Simulation summary

## rhombohedral Y2AsP in R-3m, rhombohedral
r2SCAN meta-GGA results
net magnetic moment: 0.0 μB/atom

## triclinic TiHf7O16 in P1, triclinic
r²SCAN+rVV10 results
net magnetic moment: 0.0 μB/atom

## monoclinic NbMnSe5 in P21/m, monoclinic
r²SCAN+rVV10 results
remark: the magnetic order is undecided
net magnetic moment: 0.5 μB/atom

## monoclinic Zn2CdTe3 in Cc, monoclinic
r²SCAN+rVV10 results
net magnetic moment: 0.0 μB/atom

## tetragonal SnGa2Te in I-42d, tetragonal
r²SCANh results
net magnetic moment: 0.0 μB/atom

## orthorhombic Zn2AuZr in Cmcm, orthorhombic
r2SCAN meta-GGA results
net magnetic moment: 0.0 μB/atom

## tetragonal SnSr3O5 in I4/mcm, tetragonal
r²SCAN+rVV10 results
net magnetic moment: 0.0 μB/atom

## orthorhombic TaSbO4 in Pbcn, orthorhombic
r²SCAN+rVV10 results
net magnetic moment: 0.0 μB/atom

## rhombohedral Er4Sb3Se in R-3m, rhombohedral
r²SCAN+rVV10 results
remark: 4f moments left out
net magnetic moment: 0.0 μB/atom

## orthorhombic Zn2Au10Sr in Fmmm, orthorhombic
r2SCAN meta-GGA results
net magnetic moment: 0.0 μB/atom

## orthorhombic Ba3P4 in Fdd2, orthorhombic
r2SCAN meta-GGA results
net magnetic moment: 0.0 μB/atom

## hexagonal Co3GeSi2 in P6/mmm, hexagonal
r2SCAN meta-GGA results
net magnetic moment: 0.0 μB/atom

## Ba2VSi2O8 in P4bm
r2SCAN meta-GGA results
remark: the magnetic order is undecided
net magnetic moment: 0.0 μB/atom

## tetragonal GaZnAgTe3 in I-42d, tetragonal
HSE06 hybrid DFT results
net magnetic moment: 0.0 μB/atom

## tetragonal Nb4Cu11NaTe16 in I-42m, tetragonal
HSEsol results
net magnetic moment: 0.0 μB/atom

## Ge2Sb2Se5 in P-3m1
r²SCAN+D4 results
net magnetic moment: 0.0 μB/atom

## orthorhombic Ta2SrBaO7 in Immm, orthorhombic
r²SCAN+rVV10 results
net magnetic moment: 0.0 μB/atom

## CsCuMnF6 in C2/c
r2SCAN meta-GGA results
net magnetic moment: 0.0 μB/atom

## orthorhombic In15MoAs16 in Fmm2, orthorhombic
HSEsol results
net magnetic moment: 0.1 μB/atom

## orthorhombic ScMg7Ca24O32 in Fmmm, orthorhombic
r²SCAN0 results
net magnetic moment: 0.0 μB/atom

## orthorhombic FeBiBa4O8 in Cmmm, orthorhombic
r2SCAN meta-GGA results
net magnetic moment: 0.0 μB/atom

## rhombohedral Ti5Mg2C3 in R-3m, rhombohedral
r2SCAN meta-GGA results
net magnetic moment: 0.0 μB/atom

## KAlMo2O8 in P-3m1
r²SCAN+rVV10 results
net magnetic moment: 0.0 μB/atom

## orthorhombic CuSrGe3 in Cmmm, orthorhombic
r2SCAN meta-GGA results
net magnetic moment: 0.0 μB/atom